formula	case	theory	remark	enthalpy at 298 K relative to the separated reactants [kJ/mol]
exit-channel complex of the gas-phase protolysis PtF₆ + CH₃C(O)OH ⟶ Pt(CH₃C(O)O)F₅ + HF	triplet	ωB97M-V//ωB97X-D3(BJ)	not checked against measurements; strong spin-orbit coupling is left out	-159.3
reactant complex of the gas-phase abstraction Ni(tmeda)Cl2 + O → Ni(CH3N(CH2)CH2CH2N(CH3)CH3)Cl2 + OH	triplet; tmeda: tetramethylethylenediamine	r2SCAN-D4//ωB97X-D3(BJ)	not checked against measurements; spin-contaminated	-164.5
intermediate of the gas-phase ligand exchange Rh(hfac)(CO)2 + BH3 → RhH(CO)2 + BH2OC(CF3)(CHC(CF3)(O))	singlet, with both the old and the new bonds; hfac: hexafluoroacetylacetonate	PW6B95-D3(BJ)//ωB97X-D3(BJ)	not checked against measurements	-63.9
association complex formed by Hf(CH₃O)₄ and Zn(C₂H₅)₂ in the gas phase before they exchange ligands to yield Hf(C₂H₅)(CH₃O)₃ and Zn(C₂H₅)(CH₃O)	singlet	PBE0-D3(BJ)//ωB97X-D3(BJ)	not checked against measurements	-34.7
ligand-transfer intermediate in the gas-phase reaction Ti(CH₃)Br₃ + Al(CH₃)₃ → Ti(CH₃)₂Br₂ + Al(CH₃)₂Br	singlet, with both the old and the new bonds	PW6B95-D3(BJ)//ωB97X-D3(BJ)	not checked against measurements	-40.7
bound reactant pair Rh(acac)(CO)/H₂S ahead of the gas-phase oxidative addition to RhH(acac)(SH)(CO)	singlet; acac: acetylacetonate	r2SCAN-D4//ωB97X-D3(BJ)	not checked against measurements	-148.1
initial complex formed between TiBr₄ and CH₃CH₂OH in the gas phase before protolytic cleavage to Ti(CH₃CH₂O)Br₃ and HBr	singlet	ωB97M-V//ωB97X-D3(BJ)	not checked against measurements	-50.3
initial complex formed between Ga(C₂H₅)₂(OH) and H₂O in the gas phase before protolytic cleavage to Ga(C₂H₅)(OH)₂ and C₂H₆	singlet	PW6B95-D3(BJ)//ωB97X-D3(BJ)	not checked against measurements	-48.2
reactant complex of the gas-phase protolysis Ni(Me-amd)2 + HCOOH → Ni(Me-amd)(HCOO) + HMe-amd	singlet; HMe-amd: N,N'-dimethylacetamidine, Me-amd: N,N'-dimethylacetamidinate	r2SCAN-D4//ωB97X-D3(BJ)	not checked against measurements	-58.7
the reactant complex of the gas-phase protolysis W(OH)2Br3 + H2O → W(OH)3Br2 + HBr	doublet	PBE0-D3(BJ)//ωB97X-D3(BJ)	not checked against measurements; strong spin-orbit coupling is left out	-67.3
product complex of the gas-phase abstraction Ru(C6H6)(chd) + F → Ru(cyclo[CH2CHCHCHCHCH])(C6H6) + HF	doublet; chd: 1,3-cyclohexadiene	r2SCAN-D4//ωB97X-D3(BJ)	not checked against measurements	-243.4
reactant complex of the gas-phase oxidative addition Rh(hfac)(CO)2 + N2H4 → Rh(hfac)(NH2)2(CO)2	singlet; hfac: hexafluoroacetylacetonate	r2SCAN-D4//ωB97X-D3(BJ)	not checked against measurements	-33.8
the reactant complex of the gas-phase addition Nb((CH3)3CN)(N(CH3)2)3 + BCl3 → Nb(BCl2NC(CH3)3)(N(CH3)2)3Cl	singlet	PW6B95-D3(BJ)//ωB97X-D3(BJ)	not checked against measurements	-184.7
association complex formed by Al(C₂H₅)₂(CH₃) and Zn(C₂H₅)₂ in the gas phase before they exchange ligands to yield Al(C₂H₅)₃ and Zn(C₂H₅)(CH₃)	singlet	ωB97M-V//ωB97X-D3(BJ)	not checked against measurements	-44.1
intermediate of the gas-phase reaction Hf(CH3O)(MeCp)2(CH3) + HOSiH2OSiH2OH → Hf(OSiH2OSiH2OH)(CH3O)(MeCp)2 + CH4	singlet, whose only reacting bonds are the old H-O and the new H-C, off the path; path: direct proton transfer from the second OH; second reactant: a molecular model of a pair of neighbouring silanols; surface modeled: silica	PW6B95-D3(BJ)//ωB97X-D3(BJ)	not checked against measurements	-225.4
initial complex formed between Ga(CH₃)₃ and CH₃CH₂OH in the gas phase before protolytic cleavage to Ga(CH₃CH₂O)(CH₃)₂ and CH₄	singlet	r2SCAN-D4//ωB97X-D3(BJ)	not checked against measurements	-55.4
initial complex formed between WBr₄F and HF in the gas phase before protolytic cleavage to WBr₃F₂ and HBr	doublet	ωB97M-V//ωB97X-D3(BJ)	not checked against measurements; strong spin-orbit coupling is left out	-26.6
the product complex of the gas-phase reaction MoO2Br2 + Si(OH)3(Si(OH)3) → MoO2(Si(OH)3)Br + SiBr(OH)3	singlet; second reactant: a molecular model of an oxygen vacancy, which is an Si-Si bond; surface modeled: silica	PBE0-D3(BJ)//ωB97X-D3(BJ)	not checked against measurements	-66.6